4H-SiC(112̄0) surface covered with nitrided SiO₂, interstitial H (charge +1; at the interface; nearest its centre are H at 0.0 Å, N at 1.0 Å and O at 2.3 Å) in a stack | PBEsol on HSE06 geometries (remark: atoms' shifts narrowly missed their lab check; one small model of the interface) | initial-state N 1s binding-energy shift caused by the defect (one atom 1.0 Å from the defect's centre) 2.47 eV | initial-state O 1s binding-energy shift caused by the defect (one atom 2.3 Å from the defect's centre) 0.79 eV | initial-state Si 2p binding-energy shift caused by the defect (mean over 2 atoms 2.4 Å from the defect's centre, the lower in value of 2 sorts there) 0.87 eV | initial-state Si 2p binding-energy shift caused by the defect (one atom 2.4 Å from the defect's centre, the higher in value of 2 sorts there) 1.02 eV | initial-state O 1s binding-energy shift caused by the defect (one atom 2.8 Å from the defect's centre) 0.52 eV | initial-state O 1s binding-energy shift caused by the defect (one atom 2.9 Å from the defect's centre) 0.54 eV
monoclinic HfO2 in P21/c, In on Hf's site next to N on O's site, in its lowest form at each charge | r2SCAN (remark: not checked against measurements) | relaxation volume (charge +1, Fermi level at the valence band top) 5.5 Å³ | relaxation volume (charge +1, Fermi level at the conduction band bottom) 6.4 Å³
α-quartz SiO2 in P3221, C on O's site next to interstitial Cu, net spin 2 μB at charge +1 and 1 μB at charge 0 | r2SCAN (remark: the spin is unsure; this method missed its lab check) | transition level above valence band (+1/0) 2.30 eV | transition level below conduction band (+1/0) 4.31 eV
bixbyite In₂O₃, Hg_In center, In site with O coordination number 6 and average bond distance 2.19 Å, supercell moment 0 μB for charge +1, 1 μB for charge 0 | HSE06 (remark: the host also self-traps holes; such energies were too low in their lab check) | vertical emission energy if radiative (hole capture at charge 0) 0.06 eV | vertical photoionization energy (hole release from charge +1) 1.91 eV
sapphire (Al₂O₃), N_O-Zr_Al complex, charge -1, spin 1/2, about C1 symmetry, nucleus: Al with 6 O at 1.84 to 2.00 Å, 3.47 Å from the atom with the most spin | HSE06 | quadrupole coupling eQVzz/h of ²⁷Al -6.85 MHz | field-gradient asymmetry η 0.28 | net spin on the atom (in its Voronoi cell) 0.005 electrons | net s spin on the atom (in its PAW sphere) 0.003 electrons | net p spin on the atom (in its PAW sphere) 0.002 electrons | net d spin on the atom (in its PAW sphere) 0.001 electrons
SiH₂CH₃ adsorbed on Ti₅Si₃(0001) exposing both Si and Ti atoms | rev-vdW-DF2 (remark: this method missed its lab check; the program warned about an electronic state) | formation energy (against CH4(g), SiH4(g) and H2(g)) -1.96 eV
unpassivated (010) face of β-Ga₂O₃, ordered monolayer of the thiol C8H18S (R-SH → RS* + H*, R = octyl, H* on a surface anion) | optB88-vdW on rev-vdW-DF2 geometries (remark: not checked against measurements; the uncoated surface has a lower, rebuilt form; a small difference, which magnifies errors) | reaction energy per added molecule (on going from 1.46 to 2.91 per nm², negative if favourable) -2.5 eV | reaction energy per added molecule (on going from 2.91 to 4.37 per nm², negative if favourable) -2.2 eV
β-Si₃N₄, Al_Si-Mg_Si complex, charge 0, spin 1/2, about C1 symmetry, nucleus: N with 2 Si at 1.65 to 1.66 Å and 1 Mg at 1.91 Å, 3.11 Å from the atom with the most spin | r2SCAN on HSE06 geometries (remark: in a test radical the isotropic part was over 25% off the all-electron value) | isotropic ¹⁴N hyperfine coupling a 3.79 MHz | axial ¹⁴N hyperfine coupling b (A∥ = a + 2b) 3.43 MHz
tetragonal Ru₂Al₃ in I4/mmm, Sb diffusing by the vacancy mechanism, Al-site species + V_Al pair, chemical-potential range cut off by elemental precipitation or spontaneous vacancies, stability against other compounds not imposed | RPBE on r2SCAN geometries (remark: the same calculation in r2SCAN missed its lab check; an upper bound; diffusion in real samples may be far faster) | activation energy of diffusion with equilibrium vacancies (Ru-rich) 2.63 eV | activation energy of diffusion with equilibrium vacancies (Al-rich) 3.75 eV
oxidation of the Si–Si bond in the silicon cluster model SiH(SiH₃)₂-SiH₃ by HO₂⁻ in aqueous solution, 1 further explicit water, etchant at 1 mol/L, multistep oxidation | LC-ωPBE-D3(BJ)/SMD//B3LYP-D4 (remark: this method missed its lab check; the change with temperature is unreliable; with so few waters the barrier may be far off) | log10 of the Eyring rate per bond in s⁻¹ (80 °C, 1 mol/L of etchant) 3.8
gaseous TiCp(NMe2), name: (cyclopentadienyl)(dimethylamido)titanium | G0W0@ωB97X-D3(BJ)//ωB97X-D3(BJ) (remark: not checked against measurements) | binding energy of occupied level 7 (counted from the highest, with levels of like energy grouped) 12.9 eV | binding energy of occupied level 8 (counted from the highest, with levels of like energy grouped) 13.2 eV | binding energy of occupied level 9 (counted from the highest, with levels of like energy grouped) 13.5 eV | binding energy of occupied level 10 (counted from the highest, with levels of like energy grouped) 13.6 eV | binding energy of occupied level 11 (counted from the highest, with levels of like energy grouped) 14.8 eV | binding energy of occupied level 12 (counted from the highest, with levels of like energy grouped) 15.2 eV
reaction Ti(CH3CH(CH3)O)4* → Ti(CH3CH(CH3)O)3(CH3C(CH3)O)* + H* on Si-terminated C54-TiSi2(111) precovered with 7.7 CH3 per nm², 1.82 nm² of surface per periodic cell | optB88-vdW//rev-vdW-DF2 (remark: the same calculation in rev-vdW-DF2 missed its lab check on clean surfaces' barriers; the surface itself rearranges; a lower path may have been missed) | energy of the transition state relative to the gas-phase reactant 0.98 eV
the gas-phase ligand exchange Hf(CH3)F3 + Al(CH3)3 → Hf(CH3)2F2 + Al(CH3)2F | collision-limit rate theory on PBE0-D3(BJ)//ωB97X-D3(BJ) (remark: not checked against measurements; no saddle was found, and the real rate may be far lower; the pair may be trapped as a complex) | log10 of an upper bound on the rate constant in cm³ molecule⁻¹ s⁻¹ (100 °C, high-pressure limit) -12.1 | log10 of an upper bound on the rate constant in cm³ molecule⁻¹ s⁻¹ (200 °C, high-pressure limit) -11.3 | log10 of an upper bound on the rate constant in cm³ molecule⁻¹ s⁻¹ (300 °C, high-pressure limit) -10.8 | log10 of an upper bound on the rate constant in cm³ molecule⁻¹ s⁻¹ (400 °C, high-pressure limit) -10.5
amorphous indium gallium zinc oxide with an atomic ratio of In:Ga:Zn = 2:1:3, O atom (bonded to 1 In, 1 Ga and 2 Zn at 1.81 to 2.31 Å), melt-quench model no. 7, without defects | r2SCAN (remark: such values missed their lab check; a learned potential made the glass) | quadrupole coupling C_Q of ¹⁷O 3.30 MHz | field-gradient asymmetry η 0.32
B-Ta2O5 in C2/c, Co on Ta's site | HSE06 (remark: less sure for a partly filled d or f shell; an unsure finite-size correction; the host's gap is unsure; this method missed its lab check) | transition level above valence band (+6/+4) 0.71 eV | transition level below conduction band (+6/+4) 4.04 eV
Y-doped m-HfO₂ (P21/c, 6.25% cation substitution, charge-compensating vacancies at 1.56% of O sites, dopants sequentially filling neighboring cation planes normal to the polar-phase b axis), relaxed lattice, Hf₃₀Y₂O₆₃ simulation cell | r2SCAN | mean static permittivity (at fixed strain) 17.6 | lowest principal static permittivity (at fixed strain) 14.7 | middle principal static permittivity (at fixed strain) 18.3 | highest principal static permittivity (at fixed strain) 19.6
amorphous indium gallium zinc oxide with an atomic ratio of In:Ga:Zn = 1:1:4, hydroxyl's O at interstitial H (charge +1) | LAK with a full core hole on r2SCAN geometries (remark: such values missed their lab check; a learned potential made the glass; most sites include a lasting rearrangement of the glass) | scatter (1σ) of the shift of the centroid of the O K-edge absorption (over 23 sites) 0.23 eV | shift of the centroid of the O K-edge absorption (relative to the same atom without the defect, mean over the 4 sites where it's bonded to 1 Ga and 2 Zn) 0.98 eV | shift of the centroid of the O K-edge absorption (relative to the same atom without the defect, mean over the 6 sites where it's bonded to 1 In and 2 Zn) 1.09 eV | shift of the centroid of the O K-edge absorption (relative to the same atom without the defect, mean over the 5 sites where it's bonded to 3 Zn) 0.79 eV
amorphous indium gallium zinc oxide with an atomic ratio of In:Ga:Zn = 1:1:2, Zn atom (bonded to 4 O and 1 H; to 4 O without the defect; 2.08 Å from the defect) at an O vacancy with one H 3.7 Å away (charge -1; as H on metal; the missing O was bonded to 2 Ga and 1 Zn; the metals nearest to the vacant site are Zn at 1.4 Å, In at 1.9 Å, Zn at 2.3 Å, Ga at 3.0 Å and Zn at 3.3 Å) | LAK on r2SCAN geometries (remark: such values missed their lab check; a learned potential made the glass; metals trap two of the electrons, and in HSE06 such forms are almost never as stable as charge +1) | quadrupole coupling C_Q of ⁶⁷Zn -13.3 MHz
the reaction SiH2I2* → SiHI2* + H* on Si-terminated tetragonal MoSi2(112) precovered with 4.0 N(CH3)2 per nm², 1.24 nm² cell | harmonic transition-state theory on RPBE//rev-vdW-DF2 | log10 of the reaction probability per collision from the gas (300 °C, if the layer doesn't block it) -24.6
pre-reactive complex of the gas-phase protonolysis reaction MoO₂F₂ + (CH₃)₂NNH₂ -> MoO₂(CH₃N(CH₃)NH)F + HF, multiplicity = 1 | r2SCAN-D4//ωB97X-D3(BJ) (remark: not checked against measurements) | enthalpy at 298 K relative to the separated reactants -104.9 kJ/mol
hexagonal Ta₂AlC in P6₃/mmc, Be_Ta center | RPBE on r2SCAN geometries (remark: not checked against measurements) | solution energy (against bulk Be and bulk Ta) 2.19 eV
monoclinic InGaZnO₄ in P2/m, F_O-W_In complex, cation-ordered model, In site with 6 nearest-neighbour O averaging 2.19 Å, O site with 1 Ga and 3 In nearest neighbours averaging 2.15 Å, net spin moment 1 μB for charge +3 and 2 μB for charge +2 | DD-r2SCAN (remark: the pair isn't bound at some charges; such barriers missed their lab check, and real ones can be far lower) | Marcus capture barrier (electron capture at charge +3) 0.00 eV | classical capture barrier from the configuration-coordinate curves (hole capture at charge +2) 1.47 eV | Marcus capture barrier (hole capture at charge +2) 0.62 eV
bare Nb(110) facet, reaction H2O → OH* + H* (dissociative adsorption), cell cross-section 1.23 nm² parallel to the surface | rev-vdW-DF2//r2SCAN+rVV10 (remark: r2SCAN+rVV10 missed its lab check on barriers) | activation barrier (from the adsorbed state) 0.18 eV | transition-state energy (relative to the separated reactants) -0.50 eV | reverse barrier 2.40 eV
Si(100)-(2×1), with one OH and one H on each dimer, and every OH on the same side of the row, C atom (in a molecule with no bond to the surface; bonded to H and 2 C; one of 5 alike) of intact adsorbed aniline, coverage 0.85 per nm² | HSE06 ΔSCF on r2SCAN+rVV10 geometries (remark: not checked against measurements; the surface is metastable, as it has a lower form) | core-level C 1s binding-energy shift (relative to C bonded to H and 2 C in gaseous aniline, a mean over 5 such atoms) -0.71 eV
the gas-phase reaction Nb((CH3)3CN)(N(CH3)2)3 → Nb((CH3)3CN)(CH3NCH2)(N(CH3)2) + HN(CH3)2 | transition-state theory on ωB97M-V//PBE0-D3(BJ) with Lindemann falloff (remark: this method missed its lab check on main-group rates; the saddle lies below the separated products) | log10 of an upper bound on the rate constant in s⁻¹ (300 °C, in 100 Pa of N2) -1.6
zinc blende ZnS, S_Zn center, M_tot = 0 μ_B at q = 0, M_tot = 1 μ_B at q = -1 | r2SCAN (remark: a lower electronic state was found; the carrier changes its orbital on the way; one vibration describes it poorly; from an extrapolated curve; such barriers missed their lab check, and real ones can be far lower) | classical capture barrier from the configuration-coordinate curves (electron capture at charge 0) 0.00 eV
amorphous indium gallium zinc oxide with an atomic ratio of In:Ga:Zn = 1:4:1, Ga atom (bonded to 4 O; 3.03 Å from the defect) at an O vacancy holding two H (charge 0; as two H on metals; the missing O was bonded to 3 Ga; nearest metals Ga at 2.1 Å, Ga at 2.3 Å, Ga at 2.9 Å, Zn at 3.0 Å and Ga at 3.2 Å) | r2SCAN (remark: not checked against measurements; a learned potential made the glass; includes a lasting rearrangement of the glass; with the core hole its sign may differ) | initial-state Ga 1s binding-energy shift (relative to its element's mean in the defect-free film) -0.22 eV | initial-state Ga 1s binding-energy shift (relative to the same atom without the defect) -0.19 eV
interstitial Ag atom in hydrogenated amorphous carbon (a-C:H) containing 36 at.% H, charge 0 e, most stable site in each amorphous cell, cell-averaged | r2SCAN (remark: this method missed its lab check; the glass is a bond-switching model; charge or spin leaves the guest in some cells) | distance from Ag to its nearest atom 1.88 Å
amorphous In-Ga-O with In:Ga = 2:1, O atom (of a hydroxyl; neighbours Ga at 1.86 Å (which has 5 O), In at 2.16 Å (5 O); H at 1.026 Å; 1.03 Å from the defect) at interstitial H (charge +1; as a hydroxyl; nearest metals In at 2.3 Å, Ga at 2.4 Å, Ga at 2.7 Å, In at 3.0 Å and In at 3.2 Å) | r2SCAN (remark: not checked against measurements; a learned potential made the glass; without the cell's charged background, about 0.2 eV higher per unit of positive charge; with the core hole its sign may differ) | initial-state O 1s binding-energy shift (relative to its element's mean in the defect-free film) 0.54 eV | initial-state O 1s binding-energy shift (relative to the same atom without the defect) 0.88 eV
amorphous In-Zn-O with In:Zn = 1:3, Zn atom (bonded to 4 O at 1.91 to 1.99 Å), melt-quench model no. 6, without defects | HSE06 on r2SCAN geometries (remark: such values missed their lab check; a learned potential made the glass) | quadrupole coupling C_Q of ⁶⁷Zn 22.7 MHz
Cu_Si at the Σ9 (221)[11̄0] STGB in fluorite-type CoSi₂, solute coverage of 0.79 nm⁻² | LAK + Landauer transport (remark: the same calculation in r2SCAN missed its lab check on pure metals' clean boundaries; may not be converged) | specific resistance added to the clean boundary's -0.060 fΩ m² | specific resistance 1.99 fΩ m² | mean electron reflection probability 61.6 % | Landauer conductance per area 0.3094 ×10¹⁵ S/m²
a shorted capacitor of polar (Pca21) Hf0.5Zr0.5O2 (111) between Ru(0001) electrodes, 6 cation planes thick, ordered alloy, hcp Ru strained to fit the film, abrupt single-domain model, polarization counted from cubic fluorite, polarized from bottom to top, with one added O atom just above cation plane 4 from the bottom (by its place in the cubic fluorite), one per 45 Å², neutral cell | PBEsol on r2SCAN+rVV10 geometries (remark: not checked against measurements; the added atom left the layer that it was put in) | formation energy of the added O (relative to O2 at 0 K, uncorrected) -3.06 eV